{"compound": "tantalum tin selenide TaSnSe4", "space_group": "P-3m1, trigonal", "system": "+3% biaxial strain parallel to (0001)", "method": "PBE", "calculated band-gap energy [eV]": 0.00}
{"compound": "ordered LiCl0.5Br0.5", "space_group": "P3m1, trigonal", "method": "optB88-vdW", "lowest ω_opt(Γ) (< 0 if imaginary) [cm^-1]": 60.38}
{"compound": "ordered InAs0.5Sb0.5", "space_group": "Pmm2, orthorhombic", "method": "LDA", "remark": "doubtful", "⟨v_F⟩ [10⁵ m/s]": 10.15}
{"compound": "SnGeBi4Te8", "system": "two-dimensional structure, ε = +2% along the shortest lattice translation, zero transverse strain", "method": "PET-OMAD-S (machine-learned potential)", "elastic strain energy [meV/atom]": 1.713, "σ_2D (uniaxial, tensile positive) [N/m]": 1.165}
{"compound": "HfSSe", "system": "two-dimensional structure, +1.6% in-plane biaxial strain", "method": "PW91", "remark": "doubtful", "conduction band minimum below the vacuum level [eV]": 5.01}
{"compound": "alpha-Zn3P2", "space_group": "P42/nmc, tetragonal", "system": "+1.6% biaxial strain parallel to (001)", "method": "PBE", "unit-cell parameter a [Å]": 8.255, "unit cell dimension c [Å]": 11.25, "crystal density [g/cc]": 4.471, "⟨d_NN⟩ [Å]": 2.375, "shortest Zn–X distance (X in the first shell) [Å]": 2.347, "maximum first-shell bond length around zinc [Å]": 2.641, "measured": "unstrained Zn3P2 (tetragonal D5_9 type, P42/nmc): density = 4.55 g/cm³; unstrained Zn3P2 (tetragonal, P42/nmc): a = 8.097, c = 11.45 Å"}
{"compound": "HfZrO4", "space_group": "Pc", "system": "+2.4% uniaxial strain along [010], other dimensions held", "method": "MACE-MPA-0 (machine-learned potential)", "elastic strain energy [meV/atom]": 6.132, "σ_uniaxial (tensile > 0) [GPa]": 6.439}
{"compound": "ordered Sn0.125Si0.875", "space_group": "P-43m, cubic", "system": "-1% biaxial strain parallel to (001)", "method": "AM05", "elastic strain energy [meV/atom]": 2.081, "half-trace of the in-plane stress tensor (compression negative) [GPa]": -1.503}
{"compound": "CoNi", "space_group": "P63/mmc", "method": "r²SCAN", "volume [Å³/atom]": 10.6}
{"compound": "tin cadmium sulfide SnCdS2", "space_group": "P4/mmm, tetragonal", "method": "MACE-MPA-0 (machine-learned potential)", "arithmetic mean of the Voigt and Reuss shear moduli [GPa]": 21.59, "Young's modulus (Voigt–Reuss–Hill average) [GPa]": 57.37, "C11 [GPa]": 84.01, "C12 [GPa]": 51.30, "C13 [GPa]": 35.19, "C33 [GPa]": 90.29}
{"compound": "β-Cu2HgI4", "space_group": "I-42m, tetragonal", "method": "PBEsol", "effective mass of electrons [m₀]": 0.16}
{"compound": "ordered Sc0.8Al0.2N", "space_group": "Immm, orthorhombic", "system": "+3% biaxial strain parallel to (001)", "method": "PBEsol", "volume [Å³/atom]": 11.2}
{"compound": "GaAlO3", "space_group": "R3c", "system": "at 2.5 GPa", "method": "PBEsol", "volume [Å³/atom]": 9.0}
{"compound": "TiO2(B)", "space_group": "C2/m, monoclinic", "system": "+1.5% uniaxial deformation along [010]", "method": "vdW-DF-cx", "effective mass of electrons [m₀]": 2.19, "measured": "unstrained TiO2 (anatase, I41/amd): electron mass = 1 m_e (smallest effective mass, slightly oxygen-deficient)"}
{"compound": "ordered Ga0.5Al1.5O3", "space_group": "R-3, rhombohedral", "system": "-1% biaxial strain parallel to (0001)", "method": "PBEsol", "elastic strain energy [meV/atom]": 3.273, "half-trace of the in-plane stress tensor (compression negative) [GPa]": -5.265}
{"compound": "Nb2SnO6", "space_group": "P-3m1", "system": "at 2 GPa", "method": "r²SCAN", "remark": "doubtful", "effective mass of electrons [m₀]": 1.36}
{"compound": "beta-AgAlO2", "method": "PBEsol", "remark": "doubtful", "orientationally averaged electronic relative permittivity ε_r,∞": 4.467, "polarization-averaged long-wavelength refractive index": 2.114}
{"compound": "SrTiO3", "space_group": "P3m1", "method": "PBEsol", "calculated direct band gap [eV]": 2.091, "measured": "SrTiO3 (cubic perovskite): smallest direct gap = 3.75 eV (Γ-Γ)"}
{"compound": "Fe-Pt-Pd-Ni compound Fe2PtPd3Ni2", "space_group": "Amm2, orthorhombic", "method": "PET-OMat-S (machine-learned potential)", "formation energy per atom [eV atom⁻¹]": -0.10}
{"compound": "Nb4CN3", "space_group": "P-3m1, trigonal", "system": "-1.6% biaxial strain parallel to (11-20)", "method": "PBE", "volume [Å³/atom]": 10.7}
{"compound": "MoAs", "space_group": "I41md", "method": "SevenNet-0 (machine-learned potential)", "volume [Å³/atom]": 16.4}
{"compound": "RbAuBr3", "space_group": "C2/m", "method": "PW91", "calculated band-gap energy [eV]": 0.72}
{"compound": "BiTeCl", "space_group": "P63mc", "system": "+1% biaxial strain in the (0001) plane", "method": "revPBE+D3(BJ)", "elastic strain energy [meV/atom]": 1.061, "half-trace of the in-plane stress tensor (compression negative) [GPa]": 0.532}
{"compound": "Pt4SSe3Te4", "space_group": "P3m1, trigonal", "method": "PBE+D3(BJ)", "volume [Å³/atom]": 21.4}